Calculated properties

crystal & case & functional & remark & result \\
\hline
hydroxylated wurtzite ZnO(10-10), with 3.0 terminal OH, 3.0 bridging OH and 3.0 H2O per nm² & reaction O-H* + Hf(NEtMe)4 → O-Hf(NEtMe)3* + HNEtMe (first ligand exchange), cell cross-section 1.34 nm² parallel to the surface & HSE06-D3(BJ)//r2SCAN+rVV10 & r2SCAN+rVV10 missed its lab check on barriers; a barrierless path may exist & activation barrier (from the adsorbed state) 0.03 eV; transition-state energy (relative to the separated reactants) -1.38 eV; reverse barrier (from the adsorbed products) 0.20 eV \\
Si(001)-(2×1) with all other surface sites capped by H & reaction Si3H8(g) → Si2H5* + SiH3* (dissociative adsorption) at neighbouring atoms of two dimers in one row (bare Si and bare Si), cell cross-section 2.36 nm² parallel to the surface & r2SCAN+rVV10 & this method missed its lab check on barriers & activation barrier (from the adsorbed state) 0.28 eV; transition-state energy (relative to the separated reactants) -0.22 eV; reverse barrier 2.61 eV; overall barrier (largest rise from any state to a later one) 0.28 eV \\
amorphous MoO3 with 4.1 OH per nm² (a model of molybdenum's native oxide) & reaction O-H* + MoO2Cl2 → O-MoO2Cl* + HCl, 1.46 nm² cell & optB88-vdW//r2SCAN+rVV10 & r2SCAN+rVV10 missed its lab check on barriers; from a constrained structure, not a true saddle; one patch of a glass that a learned potential made & activation barrier (from the adsorbed state) 0.94 eV; transition-state energy (relative to the separated reactants) 0.00 eV \\
clean (2×1)-reconstructed Si$_{0.25}$Ge$_{0.75}$(001) under −3.0% epitaxial strain, matched to Si & reaction SiH3CH3(g) → SiH2CH3* + H* (dissociative adsorption) at the two atoms of one dimer (bare Si and bare Si), cell cross-section 2.36 nm² parallel to the surface & r2SCAN+rVV10 & this method missed its lab check on barriers; one random arrangement of the alloy & activation barrier (from the adsorbed state) 0.31 eV; transition-state energy (relative to the separated reactants) -0.21 eV; reverse barrier 2.04 eV; overall barrier (largest rise from any state to a later one) 0.31 eV \\
hydroxylated (-111) surface of monoclinic HfO$_2$, bearing 2.3 terminal and 2.3 bridging OH groups per square nanometre & reaction O-Hf(NEtMe)3* → O-Hf(NEtMe)(NMeCHMe)* + HNEtMe (hydrogen transfer between ligands; following O-H* + Hf(NEtMe)4 → O-Hf(NEtMe)3* + HNEtMe; the grafted Hf is bonded to two O of the surface), cell cross-section 1.31 nm² parallel to the surface & rev-vdW-DF2//r2SCAN+rVV10 & not checked against measurements & activation barrier (from the start of the path) 1.49 eV; reverse barrier (from the adsorbed products) 0.41 eV; overall barrier (largest rise from any state to a later one, desorption included) 2.19 eV \\
amorphous SiO2 with 4.1 OH per nm² & reaction O-SiHCl2* + H2O → O-SiHCl(OH)* + HCl (co-reactant's ligand exchange; following O-H* + SiHCl3 → O-SiHCl2* + HCl; the grafted Si is bonded to one O of the surface), 1.45 nm² cell & RPBE//r2SCAN+rVV10 & r2SCAN+rVV10 missed its lab check on barriers; one patch of a glass that a learned potential made & activation barrier (from the adsorbed state) 0.58 eV; transition-state energy (relative to the separated reactants) 0.42 eV; reverse barrier (from the adsorbed products) 0.70 eV; overall barrier (largest rise from any state to a later one, desorption included) 0.79 eV \\
amorphous Si3N4 with 4.3 NH2 and 4.3 NH per nm² & reaction Ru(dmbd)(CO)3 → RuC9H10O3(NH2)* (in which the surface's Si-N bond parts, with what it took from the surface in brackets; Ru(dmbd)(CO)3 = tricarbonyl(2,3-dimethylbutadiene)ruthenium), 1.16 nm² cell & HSE06-D3(BJ)//r2SCAN+rVV10 & r2SCAN+rVV10 missed its lab check on barriers; its edge-sharing tetrahedra may be unusually reactive; one patch of a glass that a learned potential made; the slab has a lower form & activation barrier (from the adsorbed state) 1.79 eV; transition-state energy (relative to the separated reactants) 0.91 eV \\
NiSi(010) (bare, space group Pnma, shortest axis b) & reaction BuSH → C4H9S* + H* (by C-H scission; BuSH = butanethiol), cell footprint 1.13 nm² & r2SCAN+rVV10 & this method missed its lab check on barriers; the slab has a lower form & activation barrier (from the adsorbed state) 1.14 eV; transition-state energy (relative to the separated reactants) -0.22 eV \\